Ru1 Sb1 Ta1 [F4̄3m, #216] | r²SCAN | mass density 11.51 g cm⁻³ | ΔE vs. competing phases -134 meV per atom | cohesive energy (E_coh) 6.06 eV/atom
NiAlF6 [R-3] | r2SCAN+U | mass density 3.80 g cm⁻³ | ΔE vs. competing phases 41 meV per atom
Ba3 Ge1 S4 [R3m, #160] | r²SCAN | mass density 4.04 g cm⁻³ | cohesive energy (E_coh) 4.63 eV/atom
Ir1 Pt1 Zr1 [Pnma, #62] | GGA-PBEsol | mass density 16.23 g cm⁻³ | electronic density of states at the Fermi level N(EF) 0.54 per eV per atom
HgF·H₂O [Cmmm, #65] | r2SCAN+D4 | mass density 5.96 g cm⁻³ | ΔE vs. competing phases 84 meV per atom
N1 S1 Ta1 [Pmmn, #59] | r2SCAN+rVV10 | mass density 7.26 g cm⁻³ | cohesive energy (E_coh) 6.57 eV/atom
In1 Li2 Sn1 [F4̄3m, #216] | GGA-PBE | mass density 4.60 g cm⁻³ | ΔE vs. competing phases 123 meV per atom | cohesive energy (E_coh) 2.37 eV/atom | electronic density of states at the Fermi level N(EF) 0.64 per eV per atom
Nb5 Zn1 Zr2 [P4/mmm, #123] | r²SCAN | mass density 7.88 g cm⁻³ | ΔE vs. competing phases 18 meV per atom | electronic density of states at the Fermi level N(EF) 1.21 per eV per atom
Na3 O4 P1 [Pnma, #62] | r²SCAN | mass density 2.80 g cm⁻³ | cohesive energy (E_coh) 4.59 eV/atom [expt.: Na3 O4 P1 (P-421c): cohesive energy = 3550.7 kJ/mol (298 K)]
Lu1 Rb1 S2 [R3̄m, #166] | r2SCAN+rVV10 | mass density 5.24 g cm⁻³ | ΔE vs. competing phases -209 meV per atom | cohesive energy (E_coh) 5.02 eV/atom
TlBa2BiS4 [C2/m] | r2SCAN+rVV10 | mass density 5.57 g cm⁻³ | ΔE vs. competing phases -1 meV per atom | cohesive energy (E_coh) 4.19 eV/atom
Sc1 Se3 Y1 [Cmcm, #63] | r2SCAN+D4 | mass density 5.25 g cm⁻³ | ΔE vs. competing phases 11 meV per atom